Calculated properties

AgInV2O6 (space group P4/mmm), at 4 GPa by PBEsol => volume 10.5 Å³/atom